First-principles data

At the PET-OMat-S (machine-learned potential) level, TaW2Co (No. 225) (remark: not the ground state) shows an E_f of 0.25 eV atom⁻¹.